Within HSE06, a (11-20)-oriented surface of rhombohedral AlGa$_2$BAs$_4$ in R3m, No. 160 (9.6 Å thick layer) is found to have an ionization energy of 5.38 eV. tetragonal ScY$_4$La$_4$ in I4/mmm, No. 139 was studied in PBEsol, where its energy of formation equals 0.04 eV/atom. orthorhombic Ni$_5$Ta in Cmmm, No. 65 was studied in vdW-DF3-opt1, where its density of states within about 0.2 eV of the Fermi level equals 0.771 states/eV per atom. Within MS-B86bl, a neutral Ni vacancy in PtNiSb4 in P2/m (24-atom cell, from the pure elements) (remark: doubtful: it includes the strain energy of another functional's geometry) is found to have a defect formation energy of 2.00 eV. cubic TiYF$_6$ in Fm-3m, No. 225 was studied in SevenNet-0 (machine-learned potential), where its bulk modulus equals 79 GPa. Experimentally, C (diamond, Fd-3m) has a band gap of 5.4 eV (300 K). Within r²SCAN, hexagonal diamond (C) is found to have a calculated band gap of 3.57 eV. Within r²SCAN, the (101) surface of RhNi4 in I4/m (9.0 Å film) is found to have a work function of 4.59 eV. A (1 1 1)-oriented surface of cubic MnSb$_2$ in Pa-3, No. 205 (11.2 Å thick layer) was studied in MS-PBEl, where its density of states within about 0.4 eV of the Fermi level equals 0.524 states/eV per atom, its spin polarisation near the Fermi level equals -16.07 % and its largest spin moment on one atom equals 3.571 μB. Within LDA, the (010) surface of BiNbO4 in C2/c (16.8 Å film) is found to have an ionization energy of 7.70 eV. A neutral Cu$_\text{Ge}$ center (site 2 of 3) in tetragonal ZnCu$_3$Ca$_2$Ge$_4$ in P-4m2, No. 115 (vs. pure elements, 30 atoms/cell) was studied in r²SCAN, where its defect formation energy equals 0.32 eV. Within N12, In2CuAgTe2S2 in Fmm2 is found to have an energy of formation of -0.26 eV/atom. A (10-10)-oriented surface of hexagonal Ga$_3$PdPt$_2$Mg$_3$ in P-62m, No. 189 (18.1 Å thick layer) was studied in HSE06 (remark: doubtful: it includes the strain energy of another functional's geometry), where its surface energy equals 1.24 J/m2. A neutral V$_\text{Cu}$ center (site 2 of 3) in monoclinic Cu$_3$Ni in C2/m, No. 12 (32-atom cell, Ni-rich growth conditions) was studied in PBEsol, where its defect formation energy equals 1.50 eV. Within r2SCAN+D3(BJ), a neutral S$_\text{Se}$ center (site 1 of 7) in triclinic Sn$_3$ZrSSe$_7$ in P1, No. 1 (cell size N$_{atoms}$ = 24) is found to have a mean outward shift of the defect site's first shell of neighbours of -0.012 Å and a largest shift of a host atom of 0.155 Å. The (100) surface of Cd2SeTe in P4/nmm (4.2 Å film) was studied in LDA, where its ionization energy equals 4.96 eV. A neutral La$_\text{i}$ center in monoclinic YLaNa$_2$Se$_4$ in P2/m, No. 10 (cell size N$_{atoms}$ = 32) was studied in r²SCAN (remark: doubtful: the moment doesn't fit the electron count, so bands are partly filled on this k-mesh), where its net spin moment of the cell equals 0.644 μB and its largest spin moment on one atom equals 0.073 μB.